Calculated properties

gaseous n-C4H10, name: butane by PBE0-D3(BJ)//ωB97X-D3(BJ) => vertical IE 11.07 eV, AIE 10.01 eV
gas-phase dissociation BMe2Cl → BMeCl + CH3 by PBE0-D3(BJ)//ωB97X-D3(BJ) (remark: not checked against measurements) => energy required to break the bond at T = 0 K 4.36 eV
InGaZnO4 in a low-density amorphous state at 4.75 g/cm³, In atom (with a share of the trapped electrons; neighbours O at 2.13, 2.13 and 2.22 Å; nearest metal Zn at 2.64 Å; 1.95 Å from the defect) at an O vacancy holding one H (charge -1; as H on metal; the missing O was bonded to 1 In, 1 Ga and 1 Zn; nearest metals In at 2.0 Å, Zn at 2.0 Å, Ga at 2.0 Å, Ga at 3.0 Å and Zn at 3.7 Å) by LAK ΔSCF on r2SCAN geometries (remark: not checked against measurements; a learned potential made the glass; it may ionize in a larger cell; metals trap two of the electrons, and in HSE06 such forms are almost never as stable as charge +1; without the cell's charged background, about 0.2 eV higher per unit of positive charge) => In 3d core-level shift (CLS) from the mean In binding energy in the pristine film -1.12 eV
N_O in amorphous In-Ga-Zn-O (In:Ga:Zn = 2:1:2), first shell of the O site before the defect is introduced: Ga at 1.90 Å, Zn at 2.05, 2.05 and 2.05 Å by r²SCAN (remark: a learned potential made the glass; not checked against measurements, and a related check on crystals missed; one site in one model) => reaction energy ΔE for V_O (charge 0) + ½N2 → filled site (charge -1) with E_F at the conduction band minimum (negative if favourable) -0.02 eV, reaction energy ΔE for V_O (charge +2) + ½N2 → filled site (charge -1) with E_F at the conduction band minimum (negative if favourable) 1.20 eV
amorphous La2Si2O7 network, reaction Si-O + H2O → Si-OH + H-O of one molecule with one Si-O bond, attack at Si with 4 O nearest neighbors, breaking a typical 1.59 Å bond to O, which has 1 Si and 2 La neighbors and bond angles of 95° and 119° with that bond by r2SCAN+rVV10 (remark: barely checked against measurements; a learned potential made the glass; other bonds change too; probably about 0.2 eV too low, to judge by coupled cluster on molecules; the search is unsure in glasses with a metal; the attacked bond doesn't fully break) => transition-state energy relative to the gas-phase molecule and pristine glass 1.05 eV, barrier to reaction from the molecule's energetically most favourable state beside the bond 0.93 eV
bare β-Ga2O3(010), surface Ga atom (bonded to 3 O, and to N of the adsorbate; 0.1 Å above the adsorbate-free surface's top heavy atom) beside the adsorbed product of the step SiMe3(NMe2) → SiMe3* + NMe2*, coverage 0.73 per nm² by HSE06 ΔSCF on r2SCAN+rVV10 geometries (remark: its lab check passed, but had no case like this; the surface is metastable, as it has a lower form; the product may have lower forms) => Ga 2p3/2 core-level shift with respect to the substrate line 0.59 eV
the gas-phase ion-pair formation e⁻ + CrO2Me2 → Cr(O)Me2⁺ + O⁻ + e⁻ by CCSD(T)//ωB97X-D3(BJ) (remark: not checked against measurements; some of this molecule's thresholds have a large triples correction; spin-contaminated) => thermochemical threshold E_th(0 K) 12.53 eV
short-circuited TiN(111)/ZrO2(001)/TiN(111) capacitor with a polar Pca2_1 film and Ti-terminated electrodes, 6 cation layers, rock-salt TiN strained to match the film, abrupt interfaces, single domain, polarization referenced to cubic fluorite by PBEsol with a finer k-mesh on r2SCAN+rVV10 geometries (remark: the same calculation in r2SCAN+rVV10 missed its lab check; the film is so thin that its interfaces distort its middle; includes any change in the interface's bonding) => change in electron barrier height on polarisation reversal (pointing away from the electrode minus towards it) 0.23 eV
O vacancy near the amorphous HfO2/amorphous In2O3 interface, 2.4 Å from interface 1 in a-In2O3, coordinated by 4 In by r²SCAN (remark: one site in one model; shallow levels aren't counted; a lower structure may be missing) => stable defect charge from VBM to CBM of amorphous In2O3 2 e
CH3F adsorbed on N/Ti-terminated TiN(100) by detailed balance with unit sticking on rev-vdW-DF2 (remark: this method missed its lab check on binding energies) => log10 of the desorption rate constant in s⁻¹ at 200 °C 11.5, log10 of the desorption rate constant in s⁻¹ at 300 °C 12.0, log10 of the desorption rate constant in s⁻¹ at 400 °C 12.3
amorphous In-Ga-Zn-O (In:Ga:Zn = 3:1:1), Ga atom (bonded to 4 O at 1.81 to 1.93 Å), undefected host, quenched structure no. 3 by LAK on r2SCAN geometries (remark: such values missed their lab check; a learned potential made the glass) => ⁷¹Ga QCC (C_Q) -21.7 MHz
a-SiCN:H with 39 at.% H (modeled as Si36N22C28H54), one HCl molecule, most stable site in a single supercell, center 2.7 Å from the nearest unperturbed host atom, shortest guest–host distance d(H–N) = 1.66 Å by r2SCAN+rVV10 (remark: not checked against measurements; the glass is a bond-switching model; for the intact gas, which may also react with the glass) => solution energy (relative to the free gas, negative if bound) -0.61 eV, zero-point energy (ZPE) contribution to the energy of solution 0.05 eV
oxidative-addition pathway from Ir(acac)(CO)2 + Si2H6 to Ir(SiH3)2(acac)(CO)2 in the gas phase, acac: acetylacetonate by transition-state theory with Eckart tunneling on ωB97M-V//ωB97X-D3(BJ) (remark: this method missed its lab check on rates; may be far slower at low pressure) => log10 of the per-collision reaction probability at 100 °C in the high-pressure limit -15.7, log10 of the per-collision reaction probability at 200 °C in the high-pressure limit -13.6, log10 of the per-collision reaction probability at 300 °C in the high-pressure limit -12.1, log10 of the per-collision reaction probability at 400 °C in the high-pressure limit -11.1
4H-SiC (P63mc, hexagonal), As substituting for C, 4H, hexagonal carbon site, +1 charge state, defect density 1e20 cm⁻³, electron-phonon scattering neglected, relaxation time approximation at 300 K by r2SCAN + T-matrix and Boltzmann transport (remark: this method missed its lab check on dopants that give free carriers; the defect's scattering is probably a little low) => phonon frequency f_50 at 50% of the accumulated κ_ph 2.6 THz, phonon MFP Λ at κ_cum/κ_L = 50% 1600 nm
OH-terminated α-Al2O3(0001) with a bridging-OH coverage of 15.3 per nm², reaction O-H* + InMe3 → O-InMe2* + CH4 (first ligand exchange), lateral cell area of 1.37 nm² by transition-state theory on r2SCAN+rVV10 (remark: this method missed its lab check on barriers) => log10 of the rate constant in s⁻¹ from the adsorbed state at 400 °C 6.3
O-deficient site (V_O) with added N close to the a-Al2O3/a-InGa3Zn2O8 interface, at a depth of 1.2 Å in amorphous Al2O3 from interface 1 by HSE06 (remark: one site in one model; includes a wider rearrangement of the stack; not checked against measurements) => energy gain on capture of a free N atom (positive if bound) without change of the charge state +1 4.37 eV
O-site vacancy at the (010)-plane 180° domain wall in Pca2₁ orthorhombic Hf0.5Zr0.5O2, with the tetragonal pattern reversed and the polar layers in register, which is locally Pbca, cations ordered in planes that alternate along c, charge +1, defect at (0.25, 0.75, 0.25) of the non-polar parent's cell, 3-fold O site, one defect per 53 Å² of wall by LDA on r2SCAN+rVV10 geometries (remark: not checked against measurements; uncorrected for its images' field, which can attract the wall) => defect binding energy at the domain wall, where positive values favour binding 0.004 eV, absolute energy difference between the two domains 0.000 eV
wurtzite GaN with Sc on 33.3% of the cation sites, with the dopants filling adjacent basal planes in turn, stress-free, Ga32Sc16N48 cell, single domain by r2SCAN+rVV10 (remark: not checked against measurements) => piezoelectric tensor element e33 0.99 C/m², piezoelectric tensor element e31 -0.38 C/m², piezoelectric tensor element e15 -0.38 C/m², e31,f -0.77 C/m²
reaction Ni(CH2CHCH2)Cp(g) + 6 SiH2I2(g) → NiSi2(s) + CpH(g) + 4 SiHI3(g) + CH3CHCH2(g) + 3 H2(g) by rev-vdW-DF2 (remark: this method missed its lab check, putting depositions too far uphill) => electronic energy of reaction -2.47 eV, Gibbs free energy of reaction at 200 °C and 1 bar partial pressure of each gas -3.31 eV, Gibbs free energy of reaction at 300 °C and 1 bar partial pressure of each gas -3.49 eV, Gibbs free energy of reaction at 400 °C and 1 bar partial pressure of each gas -3.68 eV
gaseous GeH2MeCl, name: chloro(methyl)germane by binary-encounter-Bethe (BEB) theory on Hartree-Fock orbitals with an ωB97M-V threshold (remark: not checked against measurements) => total ionization cross section at an incident electron energy of 12 eV 0.164 Å², total ionization cross section at an incident electron energy of 15 eV 1.25 Å², total ionization cross section at an incident electron energy of 20 eV 3.74 Å², total ionization cross section at an incident electron energy of 30 eV 7.16 Å², total ionization cross section at an incident electron energy of 50 eV 9.71 Å², total ionization cross section at an incident electron energy of 70 eV 10.1 Å²
3R-MoS2 (R3m), interstitial C by DD-RSH-CAM (remark: a lower state may be missing; a further charge may be stable; this method missed its lab check) => only thermodynamically stable charge state 0.00 e
hexagonal GaN (P63mc, hexagonal), Ga-site Cr at an a+c mixed threading dislocation (TMD), 1/3⟨11-23⟩ dislocation on (1-100), line parallel to [0001], energetically preferred core among those found, defect–defect distance along the line 10.4 Å by r²SCAN => nearest-neighbor distance of Cr at the dislocation core, charge state 0 1.83 angstrom, Löwdin Q(Cr), core site, charge state 0 1.22 e, m_Hirshfeld(Cr) at the dislocation core, q = 0 2.68 Bohr magnetons, distance of the lowest-energy site from the dislocation core centre, charge state 0 4.2 angstrom, percentage excess in Voronoi volume, in the pristine core, at its preferred site in charge state 0 8.5 %
formation of Mo(PF3)2* and NH* from Mo(NH)(PF3)2* on the Mo/N-terminated (001) facet of β-phase Mo2N by harmonic transition-state theory on rev-vdW-DF2 (remark: this method missed its lab check on barriers) => base-10 logarithm of the forward reaction rate constant in s⁻¹ at 200 °C 8.3, base-10 logarithm of the forward reaction rate constant in s⁻¹ at 300 °C 9.1, base-10 logarithm of the forward reaction rate constant in s⁻¹ at 400 °C 9.8, log₁₀(k_−1/s⁻¹), reverse step, per site with θ = 1 for each reacting adsorbate, T = 300 °C 8.1
reaction Rh(CH2CHCHCH2)Cp(g) + 2 HCHO(g) → Rh(s) + 9/2 C2H2(g) + 2 CO(g) + 3 H2(g) by r2SCAN+rVV10//rev-vdW-DF2 (remark: this method missed its lab check, putting depositions too far uphill) => electronic energy of reaction 10.90 eV, Gibbs free energy of reaction at 200 °C and 1 bar partial pressure of each gas 5.34 eV, Gibbs free energy of reaction at 300 °C and 1 bar partial pressure of each gas 4.36 eV, Gibbs free energy of reaction at 400 °C and 1 bar partial pressure of each gas 3.38 eV